First-principles data

We ran r2SCAN on HSE06 geometries on silicon at the aluminum position neighboring an aluminum vacancy defect (Si(Al)–v(Al)) in corundum (aluminum(III) oxide) (charge 0, spin 1, about C1 symmetry, nucleus: Al with 6 O at 1.82 to 2.00 Å, 1.94 Å from the atom with the most spin) and found that its quadrupole coupling constant CQ(²⁷Al) is 3.29 MHz and its net spin within the atom's Voronoi cell is -0.006 electrons.